Simulation summary

Crystal; Theory; Remark; Result
Hf on Cd2SeTe(001); r2SCAN with HSE06 band edges; "this method failed a lab check: a barrier's change between two contacts on one III–V crystal; this method failed a lab check: a barrier's change between two nitrides or other such compounds on Si or Ge"; "Ec − EF at the interface -0.0540 eV; EF − Ev at the interface 1.15 eV"
P4/mbm Nb3B2(110)/Fm-3m Ag(111) junction; r2SCAN+rVV10; -; "work of interfacial separation 2.86 J/m^2; shortest interfacial contact distance 2.68 Å; Φ(Nb3B2) − Φ(Ag) 0.295 eV"
I4mm Pb2ZrTiO6(110) [perovskite (100)] with a F-43m ZnSe(110) overlayer, coincidence cell 2; r2SCAN+rVV10 with HSE06 band edges; -; hole barrier from ZnSe into Pb2ZrTiO6 0.983 eV
P-3m1 SrMg2Sb2(0001)/I4/mmm Ca4P2O(110) junction, coincidence cell 2; r2SCAN+rVV10; -; "work of interfacial separation 1.30 J/m^2; shortest interfacial contact distance 1.98 Å; dipole potential step across the interface 1.94 eV"
Pmmn RuB2(001)/R3c LiNbO3(11-20) junction; r2SCAN+rVV10; this method failed a lab check: work of separation; work of interfacial separation 1.75 J/m^2
Pnma TiSi(110)/Fm-3m Au(110) junction, coincidence cell 4; r2SCAN+rVV10; -; "work of interfacial separation 2.57 J/m^2; shortest interfacial contact distance 2.40 Å; Φ(TiSi) − Φ(Au) -0.986 eV"
amorphous SiO2/HfO2 interface modified by an oxide layer of 75 at.% Lu and 25 at.% Ho on a cation basis; r2SCAN meta-GGA; a learned potential made the glass; "ΔVth -0.136 V; increase in stack thickness 2.44 Å; energy per cation relative to the crystalline oxide 0.123 eV"
CdBr2/MoS2 van der Waals heterostructure; HSE06 with r2SCAN's spin-orbit shift; -; "computed band gap Eg of MoS2 2.07 eV; computed band gap Eg of CdBr2 4.38 eV"
Fm-3m Al(100) on F-43m TaRuSb(100); r2SCAN+rVV10 with HSE06 band edges; this method failed a lab check: a barrier's change between two metals on one substrate; "Ec − EF at the interface 0.375 eV; EF − Ev at the interface 0.871 eV"
a-Si0.8Al0.2O0.76N0.76 on a 4H-SiC substrate; r2SCAN with hybrid band edges; a learned potential made the glass; VBO (barrier for holes) 1.04 eV
Fm-3m VN(100)/Fm-3m Cs2PtCl6(100); r2SCAN+rVV10 with HSE06 band edges; this method failed a lab check: a barrier's change between two metals on one substrate; "Ec − EF at the interface 0.614 eV; EF − Ev at the interface 2.54 eV"
Fddd Ag2SO4(001) with a Fd-3m Si(111) overlayer; r2SCAN+rVV10 with HSE06 band edges; -; "hole barrier from Si into Ag2SO4 1.82 eV; electron barrier from Ag2SO4 into Si -0.227 eV"
P2_1/c ZrO2(11-1) with an I-42d AgInTe2(001) overlayer; r2SCAN+rVV10 with HSE06 band edges; -; "hole barrier from AgInTe2 into ZrO2 2.82 eV; electron barrier from ZrO2 into AgInTe2 -1.59 eV"
P4/mmm MnIr(110)/Pnma Sb2S3(100) junction; r2SCAN+rVV10; this method failed a lab check: work of separation; work of interfacial separation 2.44 J/m^2
Fm-3m Au(111)/R-3c TeO3(01-12) junction, coincidence cell 4; r2SCAN+rVV10; -; "shortest interfacial contact distance 2.13 Å; dipole potential step across the interface -3.85 eV"
Fm-3m Ag(111) on P-3m1 CaI2(0001); r2SCAN+rVV10; this method failed a lab check: work of separation; work of interfacial separation 0.326 J/m^2
P4/mmm BaNb4O6(001)/F-43m CdSe(110); r2SCAN+rVV10 with HSE06 band edges; this method failed a lab check: a barrier's change between two metals on one substrate; "Ec − EF at the interface -0.550 eV; EF − Ev at the interface 1.94 eV"
P42/mnm MoO2(101) on P-62m CaP(10-10); r2SCAN+rVV10 with HSE06 band edges; this method failed a lab check: a barrier's change between two metals on one substrate; "Ec − EF at the interface 0.891 eV; EF − Ev at the interface 0.136 eV"
kappa-Hf9W4B; DFT (PBEsol); -; E_form -0.2 eV atom⁻¹
In deposited on Si(110); r2SCAN meta-GGA; -; interface energy E_int 0.597 J/m^2
I-42d CuAlSe2(110)/P4mm BaTiO3(110) junction; r2SCAN+rVV10; -; "work of interfacial separation 1.42 J/m^2; shortest interfacial contact distance 1.87 Å; dipole potential step across the interface 1.77 eV"
Ni3Ir on an a-Al2O3 substrate; r2SCAN meta-GGA; "a learned potential made the glass; this method failed a lab check: effective work function on HfO₂"; effective metal work function 4.43 eV
Ni3Mo on an a-SiO2 substrate; r2SCAN with HSE06 band edges; "a learned potential made the glass; doubtful"; EF − Ev at the interface 4.85 eV
Fm-3m LaBi(100)/P-4m2 Ga2AsP(100) [zincblende (110)] junction; r2SCAN+rVV10; -; "shortest interfacial contact distance 2.64 Å; dipole potential step across the interface -0.824 eV"
Fm-3m CaS(100) with a P4mm PbTiO3(100) overlayer; r2SCAN+rVV10 with HSE06 band edges; -; "hole barrier from PbTiO3 into CaS -1.06 eV; electron barrier from CaS into PbTiO3 -1.59 eV"
Ru deposited on CdSe(0001); r2SCAN meta-GGA; -; interface energy E_int 1.49 J/m^2
Imm2 Cu2SnTe3(010)/R-3m CaCN2(01-12) junction; r2SCAN+rVV10; this method failed a lab check: work of separation; work of interfacial separation 0.328 J/m^2
P4_2/ncm AuBr(001)/Pnma SrCaGe(001) junction; r2SCAN+rVV10; -; "work of interfacial separation 1.52 J/m^2; shortest interfacial contact distance 2.55 Å; dipole potential step across the interface 2.86 eV"
Pm-3m YPd3(100) on I-4 Cu2ZnGeTe4(001); r2SCAN+rVV10; this method failed a lab check: work of separation; work of interfacial separation 2.44 J/m^2
R-3 In6WO12(12-3-1)/I-42d AgAlS2(110) junction; r2SCAN+rVV10; -; "work of interfacial separation 1.32 J/m^2; shortest interfacial contact distance 1.72 Å; dipole potential step across the interface -0.735 eV"
Pbcn W2C(111)/I4/mmm Ca2ZnN2(001) junction; r2SCAN+rVV10; -; "shortest interfacial contact distance 1.82 Å; dipole potential step across the interface 2.83 eV"
Fm-3m LaTe(100) on P63/mmc Ru(0001); r2SCAN+rVV10; -; "work of interfacial separation 2.38 J/m^2; shortest interfacial contact distance 2.74 Å; Φ(LaTe) − Φ(Ru) -2.31 eV"